{"compound": "Nb2S5 (niobium sulfide)", "space_group": "Fdd2", "method": "DFT (PBEsol)", "remark": "doubtful", "electron effective mass [m_e]": 1.94}
{"compound": "CdZn3GeO6", "space_group": "R3m", "method": "r²SCAN+D3(BJ)", "remark": "doubtful: the gap is so narrow that the bands may be inverted", "electron effective mass [m_e]": 0.12}